Computed values

We ran r2SCAN on NbO6ScSn2 [R3m] and found that its net moment is 0.00 μB per atom.

We ran r2SCAN on PPd5Zn [P4/mmm] and found that its energy of formation is -0.51 eV per atom.

When Tl2Ca2O5 [Cmc21] is calculated with r2SCAN, the bulk modulus is 108 GPa.

When Ra3Dy4O9 [R32] is calculated with HSE06 (remark: 4f levels left out), the calculated least direct gap is 4.36 eV.